Computed values

formula  space group  theory  C33 [GPa]  C44 [GPa]  C66 [GPa]  experiment
orthorhombic dicalcium cuprate (Ca2CuO3)  Immm  revPBE  224  95.9  28.5  -
zinc-blende AlP  F-43m  MS2  140  68.1  68.1  -
O'3-sodium nickel oxide  -  revPBE  173  52.3  70.9  -
hexagonal thallium (Tl)  P63/mmc  r2SCAN+D4  55.4  8.0  3.5  C33 = 54.9 GPa (hexagonal, single crystal, 298 K), C44 = 7.3 GPa (hexagonal, single crystal, 298 K), C66 = 2.7 GPa (hcp, 300 K)